| Formula | Symmetry | System | Theory | 3rd-order/2nd-order force ratio in percent for thermal displacements with classical statistics | Four-phonon percentage of the total scattering rate of heat-carrying phonons | Wave-like tunneling share of κ_L in percent |
|---|---|---|---|---|---|---|
| MgGaRhO4 | Imma | at 600 K | r2SCAN | 22 | 6 | 2 |